| Formula | Symmetry | Case | Functional | Remark | Result |
|---|---|---|---|---|---|
| barium zirconium oxide (Ba2Zr7O16) | No. 148 | zirconium-on-barium antisite (ZrBa) | r2SCAN with HSE06 band edges | further charges may be stable | unpaired-spin count for q = +2 0.00; unpaired-spin count for q = +1 1 |
| pyrite-type MgSe2 | No. 205 | sulfur atom occupying a selenium lattice site (SSe), growth conditions most conducive to defect formation | r2SCAN with HSE06 band edges | - | formation energy in the 0 charge state with the Fermi level at the valence band maximum 0.30 eV; formation energy in the -1 charge state with the Fermi level at the valence band maximum 2.43 eV; formation energy in the -2 charge state with the Fermi level at the valence band maximum 4.83 eV |